Calculated properties

At the r²SCAN level, coesite (SiO2) (temperature: 600) shows a κ_L along c at 600 K (r2SCAN-BTE) of 4.99 W/(m·K).